* ordered Sn0.5Si0.25Ge0.25(110) in Imm2, orthorhombic, H-terminated 8.3 Å slab: WC E_vac − E_VBM 4.8 eV
* Au2AgPd(11-20) in P-6m2, hexagonal, 8.7 Å thin film: DFT-PBE specific surface energy 1.1 J/m^2
* LiCd in P-6m2, hexagonal: DFT-PBE average DOS within approximately ±0.4 eV of the Fermi level 0.391 states/eV per atom
* TaMoCo6 in P4/mmm, tetragonal, W substitutional on Ta (W(Ta)), 1-in-4 replacement: DFT-r2SCAN average DOS within approximately ±0.4 eV of the Fermi level 0.785 states/eV per atom
* InGaSb2 in P3m1, (11-20) surface, 4.5 Å film: DFT-r2SCAN specific surface energy 0.4 J/m^2
* ordered W0.5Mo0.5O3 in Pmn21, orthorhombic, isolated sheet, 1L: rVV10 theoretical smallest valence-to-conduction band gap at the same k-point 2.196 eV
* omega-tungsten diboride, Cl substitutional on B (Cl(B)) (site 1 of 3), 1-in-32 replacement: DFT-PBE average DOS within approximately ±0.4 eV of the Fermi level 0.305 states/eV per atom
* CrGaO3 in R3c, rhombohedral, neutral Ga-on-Cr antisite defect (Ga(Cr)), calculated in a cell of 40 atoms: DFT-HSE06 theoretical maximum bandgap in the neighbourhood of the Fermi energy 4.397 eV, theoretical gap between the highest occupied and lowest unoccupied levels 4.397 eV, cell spin magnetic moment 21 μ_B, largest local magnetic moment (spin contribution) 2.900 μ_B
* C40 VSi2 in P6422, (0001) surface, 6.4 Å film: DFT (LDA) net magnetization 0.1 μB/atom
* CoCuSi2, (010) film, about 11 Å thick (on the ordered crystal's own axes), with Ag for the outermost Cu: rev-vdW-DF2 work function Φ 3.9 eV
* ordered W0.5Mo0.5Se2 in P-6m2, hexagonal: GFN1-xTB (tight binding) bulk modulus 49 GPa
* RuCoSi2 in P21, monoclinic: DFT-PBEsol net magnetization 0.2 μB/atom
* rock-salt silver chloride(001) in Fm-3m, cubic, 16.8 Å thin film: DFT-PBEsol E_vac − E_VBM 5.6 eV; vs lab value: AgCl (Fm-3m): ionisation energy = 6 eV (photoemission threshold)
* CoNiGeSi in Pmn21, neutral Si-on-Ge antisite, 32-atom cell, from the pure elements: MACE-MPA-0 (machine-learned potential) E_f -0.5 eV
* Ge2HfSiN4O2 in P1: DFT-PBE electron effective mass 0.46 m0
* MoReS2Te2 in Imm2, orthorhombic, neutral Te-site vacancy (V(Te)) (next to 1 Mo and 2 Re), calculated in a cell of 24 atoms: DFT-PBE average DOS within approximately ±0.4 eV of the Fermi level 0.395 states/eV per atom
* Ge5Si3 in R3m, B substituting for Si (site 1 of 3), 1 in 12: DFT-PBE (remark: doubtful: it includes the strain energy of another functional's geometry) substitution energy E_sub 1.0 eV
* CdMg3ZnTe5 in Pm, monoclinic: PET-OMat-S (machine-learned potential) polycrystalline transverse sound velocity 1.754 km s⁻¹, θD from the mean sound velocity 181.1 K
* CaCuAlSb2 in P3m1, trigonal: DFT-PBEsol length of lattice vector a 4.395 Å, lattice constant c 7.577 Å, volumetric mass density 4.900 g/cm³, mean NN distance 2.697 Å, shortest interatomic distance 2.553 Å
* Ta3Ge4Si2(001) in C2, monoclinic, 6.7 Å thin film: optB86b-vdW (remark: doubtful: it includes the strain energy of another functional's geometry) specific surface energy 2.3 J/m^2
* In2GaAlO6 in P-6m2, neutral Al-on-In antisite, 30-atom cell: DFT-PBE theoretical maximum bandgap in the neighbourhood of the Fermi energy 1.540 eV, theoretical gap between the highest occupied and lowest unoccupied levels 1.540 eV
* Bi3SbSe6, neutral Se-site vacancy (V(Se)) (site 1 of 6) in a sheet, 20-atom supercell, referenced to the pure elements: DFT-PBEsol E_f 1.5 eV
* K2Sb2HfS6 in P-3, trigonal, neutral S self-interstitial (S(i)), 33-atom supercell, referenced to the pure elements: DFT (LDA) (remark: doubtful: it includes the strain energy of another functional's geometry) E_f 0.4 eV
* TaPtS3Se in Pm, monoclinic, isolated sheet, 2 monolayers: DFT (LDA) work function Φ 5.2 eV
* dinickel silicide(110) in Fm-3m, cubic, 16.9 Å thin film: DFT-PBEsol (remark: doubtful: it includes the strain energy of another functional's geometry) specific surface energy 1.8 J/m^2
* BaSnS2, (010) film, about 12 Å thick, with Sr for the outermost Ba: DFT-PBEsol E_vac − E_VBM 4.1 eV
* Pt5Rh3 in I4/mmm, tetragonal: DFT-PBEsol GH 110.3 GPa, E_VRH 293.9 GPa, maximum phonon frequency at Γ (simulation cell) 224.9 cm⁻¹, νH 0.332, aggregate compressional wave velocity VP 4.877 km s⁻¹, polycrystalline transverse sound velocity 2.446 km s⁻¹
* HfSSe in P-3m1, trigonal, isolated sheet, 3 monolayers: PBE+D3(BJ) E_vac − E_VBM 5.7 eV
* 3C-silicon carbide, neutral interstitial H atom (H(i)), calculated in a cell of 54 atoms: DFT-PBE maximum atomic displacement in the host lattice 0.147 Å
* Ni4CuAgTe8 in F-43m, cubic: DFT-PBEsol volumetric mass density 7.394 g/cm³, mean NN distance 2.570 Å, length of lattice vector a 10.86 Å, average bond length from Ag to its 4 closest atoms 2.651 Å, average bond length from Cu to its 4 closest atoms 2.564 Å
* LaNiBN(100) in P4/nmm, tetragonal, 5.6 Å thin film: DFT-r2SCAN work function Φ 2.8 eV
* GeSi5 in P3m1, trigonal, neutral Si-site vacancy (V(Si)) (site 7 of 10), Ge-rich limit, 36-atom supercell: SevenNet-0 (machine-learned potential) E_f 2.3 eV